Calculated properties

compound & symmetry & case & functional & remark & result \\
\hline
amorphous indium gallium zinc oxide with an atomic ratio of In:Ga:Zn = 5:1:6 & - & Ga atom (bonded to 4 O; 2.54 Å from the defect) at an O vacancy (charge +2; the missing O was bonded to 2 In and 1 Ga; nearest metals In at 2.2 Å, Ga at 2.5 Å, Zn at 3.2 Å, Zn at 3.3 Å and In at 3.3 Å) & DFT (r2SCAN) & not checked against measurements; a learned potential made the glass; includes a lasting rearrangement of the glass; without the cell's charged background, about 0.2 eV higher per unit of positive charge; with the core hole its sign may differ & Ga 1s BE shift (initial state only) vs. mean Ga BE of the defect-free film 0.18 eV; Ga 1s binding energy shift without final-state effects, relative to the same atom in the absence of the defect -0.03 eV \\
amorphous In-Ga-Zn oxide (In:Ga:Zn = 10:1:1) & - & O atom (bonded to 3 In; 3.13 Å from the defect) at an O vacancy (charge 0; the missing O was bonded to 3 In; nearest metals In at 1.9 Å, In at 2.0 Å, In at 2.3 Å, In at 3.5 Å and In at 3.8 Å) & DFT (r2SCAN) & such values missed their lab check; a learned potential made the glass; it may ionize in a larger cell & oxygen-17 quadrupolar coupling C_Q 5.43 MHz; electric field gradient asymmetry parameter 0.16 \\
alpha-beryllium oxide & - & Si dopant on a Be site, charge +2, no free-carrier scattering, 1e20 defects/cm³ & r2SCAN + T-matrix and Boltzmann transport & this method missed its lab check on dopants that give free carriers; the defect's scattering is probably a little low & average rate of phonon scattering by defects at 3 THz 0.41 ns⁻¹; average rate of phonon scattering by defects at 4 THz 1.6 ns⁻¹; average rate of phonon scattering by defects at 6 THz 12 ns⁻¹; average rate of phonon scattering by defects at 8 THz 67 ns⁻¹; average rate of phonon scattering by defects at 12 THz 88 ns⁻¹; average rate of phonon scattering by defects at 16 THz 170 ns⁻¹ \\
Pt3Al & I4/mcm & r2SCAN structure & hybrid DFT (HSE06) & the lattice has imaginary phonons at 295 K in one or more functionals & ρ₀λ product along a (constant mean free path approximation) 11.9 ×10⁻¹⁶ Ω m²; ρλ along the c axis at constant λ 15.2 ×10⁻¹⁶ Ω m²; ρ0λ from the directionally averaged conductivity in the constant-mean-free-path approximation 12.8 ×10⁻¹⁶ Ω m² \\
AlN(0001), with three F for every four top Al atoms & - & reaction Al* + F* + Hacac(g) → Al(acac)* + HF(g) at a top Al atom (originally bonded to 3 N and 3 F), 1.33 nm² cell & RPBE//r2SCAN+rVV10 & not checked against measurements; the polar slab has an unscreened field & ligand-uptake reaction energy -1.07 eV \\
the aqueous cleavage of the Hf-O bond of Hf(OH)3-OHf(OH)3 (a cluster model of HfO2) by HF2⁻ & - & no further explicit waters, etchant at 1 mol/L, a path on which the metal first binds the new group & PBE0-D3(BJ)/SMD//B3LYP-D4 & this method missed its lab check; the metal has fewer neighbors than in many solids, so may react far more easily than its film; the metal may hold too few waters; with so few waters the separated reactants lie too high, so the etchant seems too reactive; ωB97M-V's barriers on metals are below measured ones; forms with a further bridge, which can be much lower, were left out & effective activation Gibbs energy at 25 °C (maximum rise above the lowest preceding minimum, reactants included) 59.0 kJ/mol; common logarithm of the transition-state theory (TST) rate per bond per second in 1 molar etchant at 25 °C 2.5 \\
gaseous GaCl(NSi2H6) & - & name: chloro(disilylamido)gallium & ωB97M-V//ωB97X-D3(BJ) & not checked against measurements & adiabatic electron affinity (EA_a) 2.98 eV \\
O vacancy occupied by two H in amorphous In-Zn oxide with In:Zn = 1:2 & - & mean over sites & DD-PBE0 + transition-state theory with r2SCAN prefactors & a learned potential made the glass; not checked against measurements & log10 of the hop rate (s⁻¹) for the lowest-barrier H jump between metal atoms, charge state 0, 100 °C 5.9; log10 of the hop rate (s⁻¹) for the lowest-barrier H jump between metal atoms, charge state 0, 250 °C 8.0; log10 of the hop rate (s⁻¹) for the lowest-barrier H jump between metal atoms, charge state 0, 400 °C 9.2 \\
Cl-terminated Si(100)-(2×1) (one Cl per dimer atom) & - & etch step (*Si)2(*SiCl)Si• + HCl(g) → (*Si)2(*SiCl)SiCl + H(g) (the dangling bond taking Cl from HCl), 1.18 nm² cell & r2SCAN+rVV10 & - & vibrational zero-point energy of the separated products relative to that of the separated reactants -0.14 eV \\
gaseous TiHF & - & name: fluorohydridotitanium & B2GP-PLYP-D3(BJ)//ωB97X-D3(BJ) & the singlet is spin-contaminated, so the true gap is probably about twice this & singlet–triplet electronic energy gap (ES − ET) 0.42 eV \\
bare Ru(0001) & - & reaction [C2H3O2]* + Ru(chd)(CO)3 → [C2H3O2]Ru(chd)(CO)2* + CO (Ru(chd)(CO)3 = tricarbonyl(1,3-cyclohexadiene)ruthenium) at a full inhibitor layer of acetic acid (bound by AcOH → C2H3O2* + ½ H2; 7.6 per nm²), 1.57 nm² cell & optB88-vdW//r2SCAN+rVV10 & not checked against measurements; an unconfirmed saddle & energy of the transition state with respect to the separated reactants 1.70 eV; activation energy Ea referenced to the adsorbed state 2.29 eV \\
amorphous WO3 with 4.1 OH per nm² (a model of tungsten's native oxide) & - & reaction [C2H3O2]* + HfCl4 → Cl* + [C2H3O2]HfCl3 at a full inhibitor layer of acetic acid (bound by AcOH + OH* → C2H3O2* + H2O; 3.4 per nm²), 1.46 nm² cell & optB88-vdW//r2SCAN+rVV10 & not checked against measurements; an unconfirmed saddle; one patch of a glass that a learned potential made & energy of the transition state with respect to the separated reactants 0.59 eV; activation energy Ea referenced to the adsorbed state 2.01 eV \\
2L HfSe₂ with antiparallel AbC-AcB stacking order & - & at +2% biaxial strain, sites lettered from the bottom, anions in capitals & HSE06-D3(BJ) on r2SCAN+rVV10 geometries & not checked against measurements & electrostatic potential jump from the vacuum below to the vacuum above 38.8 mV \\
pristine RuAl (110) facet & - & C atom (in CH3Si; bonded to 3 H and Si) of reacted SiMeCl3 (split into CH3Si (on Al and Ru) and 3 × Cl (on Al and Ru)), coverage 1.00 per nm² & r2SCAN ΔSCF on r2SCAN+rVV10 geometries & its lab check passed, but had no case like this; other products may be lower & carbon 1s electron binding energy below the Fermi level after calibration against a single experimental peak 284.29 eV \\
rearranged form of amorphous Si3N4 with NH2 and NH, after replacing 3.4 NH2 per nm² by Br & - & reaction NH2(surface) + 1/2 Br2(g) → Br(surface) + 1/2 N2(g) + H2(g), 1.16 nm² cell & rev-vdW-DF2//r2SCAN+rVV10 & not checked against measurements; a rebuilt layer, which a real surface needn't reach; its edge-sharing tetrahedra may be unusually reactive; one patch of a glass that a learned potential made & mean reaction energy between zero coverage and this coverage 0.08 eV \\
CaTiO₃ with the perovskite structure & - & (001) film at +2% biaxial strain, space group Pmn21, pseudocubic axes a ≤ b, single domain at 0 K and fixed strain & DFT (LDA) & the same calculation in r2SCAN+rVV10 missed its lab check; the cell is polar, so this may be a frozen ferroelectric's response; r2SCAN+rVV10 overestimates undoped CaTiO3's permittivity & effective out-of-plane k value over ±1 MV/cm 71.4; electric-field-induced polarisation normal to the film plane at 1 MV/cm 6.23 μC cm⁻²; energy-storage density W at 1 MV/cm normal to the film 3.07 J/cm³ \\
InGaZnO₄ (amorphous, low density, 4.75 g/cm³) & - & Zn atom (bonded to 4 O; 3.01 Å from the defect) at an O vacancy holding two H (charge 0; as two H on metals; the missing O was bonded to 1 In and 3 Zn; nearest metals Zn at 1.9 Å, In at 2.0 Å, Zn at 2.1 Å, Zn at 2.9 Å and Zn at 3.1 Å) & DFT (r2SCAN) & not checked against measurements; a learned potential made the glass; with the core hole its sign may differ & Zn 1s BE shift (initial state only) vs. mean Zn BE of the defect-free film -0.07 eV; Zn 1s binding energy shift without final-state effects, relative to the same atom in the absence of the defect -0.05 eV \\
SrCu2Ge2 & I4/mmm & r2SCAN structure & HSE06 + Boltzmann transport with a constant mean free path & the same calculation in r2SCAN missed its lab check & nH(295 K) from the magnitude of the mean Hall coefficient 12.7 ×10²² cm⁻³; μ_Hall/ℓ (T = 295 K, MFP ℓ in nm) 0.380 cm² V⁻¹ s⁻¹ \\
cyclo[C(CHCH)CHCHCHCHCH]_ads → cyclo[C(CHC)CHCHCHCHCH]_ads + H_ads at the molybdenum (111) surface & - & - & harmonic transition-state theory on r2SCAN+rVV10//rev-vdW-DF2 & the same calculation in rev-vdW-DF2 missed its lab check on barriers & log₁₀ of the forward rate constant kf (s⁻¹) at 200 °C 8.1; log₁₀ of the forward rate constant kf (s⁻¹) at 300 °C 8.9; log₁₀ of the forward rate constant kf (s⁻¹) at 400 °C 9.6; 300 °C reverse rate constant per site at unit coverages, log10(k/s⁻¹) 3.6 \\
amorphous indium gallium oxide with an atomic In:Ga ratio of 1:1 & - & Ga atom (bonded to 4 O; to 5 O without the defect; 2.34 Å from the defect) at interstitial H (charge +1; as a hydroxyl; nearest metals Ga at 2.3 Å, Ga at 2.3 Å, Ga at 2.5 Å, Ga at 2.9 Å and In at 3.2 Å) & DFT (r2SCAN) & not checked against measurements; a learned potential made the glass; without the cell's charged background, about 0.2 eV higher per unit of positive charge; with the core hole its sign may differ & Ga 1s BE shift (initial state only) vs. mean Ga BE of the defect-free film 0.19 eV; Ga 1s binding energy shift without final-state effects, relative to the same atom in the absence of the defect 0.45 eV \\
amorphous gallium zinc oxide with an atomic Ga:Zn ratio of 2:1 & - & O atom (of a hydroxyl; neighbours Ga at 1.86 Å (which has 4 O), Zn at 1.93 Å (4 O); H at 1.001 Å; 1.0 Å from the defect) at interstitial H (charge +1; as a hydroxyl; nearest metals Zn at 2.3 Å, Ga at 2.4 Å, Zn at 2.6 Å, Zn at 2.8 Å and Ga at 3.1 Å) & LAK on r2SCAN geometries & such values missed their lab check; a learned potential made the glass & oxygen-17 quadrupolar coupling C_Q 5.76 MHz; electric field gradient asymmetry parameter 0.67 \\
rock-salt zirconium nitride & Fm-3m & Si dopant on a Zr site & DFT (PBEsol) & not checked against measurements & elastic dipole P, with Pij = P δij (positive for expansion of the host) -9.9 eV \\
Ge–O bond cleavage in Ge(OH)₂F-OSiH₃ (a cluster model of SiGe oxide) by HF and H₃O⁺ in aqueous solution & - & 3 further explicit waters, etchant at 1 mol/L, its parts already together, associative path & ωB97M-V/C-PCM//B3LYP-D4 & this method missed its lab check; the change with temperature is unreliable & log₁₀(k_TST/s⁻¹) per bond (80 °C, [preassociated etchant] = 1 M) 4.7 \\
the gas-phase dissociative ionization e⁻ + Hf(NH2)(NMe2)2 → Hf(NH2)(NMe2)⁺ + NMe2 + 2 e⁻ & - & - & ωB97M-V//ωB97X-D3(BJ) & not checked against measurements & thermochemical threshold at 0 K 9.80 eV \\
Ga-doped, O-deficient anatase TiO₂ (2 Ga_Ti + 1 V_O in 8 f.u.) & - & lowest arrangement found, stress-free, space group C2/m & HSE06 on r2SCAN+rVV10 geometries & not checked against measurements; the anatase cell is probably only metastable & calculated band gap 4.24 eV \\
two-atom system of uncharged Co and As in free space & - & lowest electronic state found, spin-unrestricted & scalar-relativistic CCSD(T) & unlike r2SCAN's & number of excess majority-spin electrons at a distance of 1.2 Å 0.00; number of excess majority-spin electrons at a distance of 1.6 Å 0.00; number of excess majority-spin electrons at a distance of 1.8 Å 0.00; number of excess majority-spin electrons at a distance of 2 Å 2 \\
Ir-substituted CoSi₂(111) (Si-terminated, one Si → Ir, site depth 6.1 Å) & - & - & BEEF-vdW on rescaled rev-vdW-DF2 geometries & the same calculation in rev-vdW-DF2 missed its lab check on pure metals; the thin clean slab is slightly more stable with its upper planes slid & E_f(Ir_Si) with respect to solid Ir and Si 0.36 eV \\
F_O in a-In₂O₃ & - & - & DD-PBE0 & a learned potential made the glass; not checked against measurements; some sites trap no further electrons; some of its traps are shallow in r2SCAN, and may ionise in a larger cell & standard deviation of the (+1/-1) charge transition level over sites 0.42 eV \\
reaction Ni(CH2CHCH2)(Cp)* + H* → Ni(Cp)* + CH3CHCH2* on Ni/Si-terminated NiSi(111) & - & - & RPBE//rev-vdW-DF2 & the barrier may be far too high, as the path may not begin at the reactant's lowest pose; only an estimate, as no saddle converged & energy barrier measured from the isolated adsorbed reactants 1.38 eV \\
ScGe & Cmcm & - & r2SCAN + Boltzmann transport & this method missed its lab check & electron mean free path λ along a at 295 K, from the ρλ product and the phonon-limited resistivity 8.21 nm; EMFP at 295 K, ∥ b (ρλ product / phonon-limited resistivity) 9.02 nm; c-axis electron mean free path at 295 K, ρλ/ρph 6.71 nm; current-weighted electron MFP along a at 295 K 8.37 nm; current-weighted electron MFP along b at 295 K 9.17 nm; current-weighted average electronic mean free path in the c direction at 295 K 7.46 nm \\
reaction 4 TaSi2(s) + Ta((CH3)3CN)(N(CH3)2)3(g) → Si3N4(s) + 5 SiC(s) + 5 TaC(s) + 27/2 H2(g) & - & - & optB88-vdW//rev-vdW-DF2 & this method missed its lab check, putting depositions too far uphill & reaction energy without zero-point or thermal corrections -8.12 eV; free energy of reaction, ΔGr, at 200 °C and a partial pressure of 1 bar for each gas -17.37 eV; free energy of reaction, ΔGr, at 300 °C and a partial pressure of 1 bar for each gas -18.67 eV; free energy of reaction, ΔGr, at 400 °C and a partial pressure of 1 bar for each gas -20.01 eV \\
an adlayer of CH3C on Si-terminated NiSi2(111) & - & 1.15 nm² cell & r2SCAN+rVV10//rev-vdW-DF2 & not checked against measurements & E_form per adsorbate (mean, 0.9 nm⁻², reference states CH₄(g), H₂(g)) 2.86 eV \\